Computed values

Crystal  Symmetry  Functional  net magnetic moment μ [μB/atom]
tetragonal Ir2Ti2Sc  I4/mmm  r2SCAN meta-GGA  0.00